{"compound": "Sc2ZrNi2CuSn3", "space_group": "Imm2", "method": "DFT (r2SCAN)", "bulk modulus [GPa]": 108}
{"compound": "MoSc23TeSe23S24", "space_group": "P1", "method": "DFT (r2SCAN)", "bulk modulus [GPa]": 56}